Crystal & Symmetry & Functional & Result \\
\hline
Ba3VO6B & P-1, #2 & r2SCAN+U & largest atomic moment 1.29 μB; magnetisation 0.00 T; lead of parallel spins over the best other order -186 meV per magnetic atom \\
AlTlSi2Te6 & P312, #149 & HSEsol & calculated least direct gap 0.40 eV; density 5.80 g/cm³; energy above competing phases 56 meV/atom \\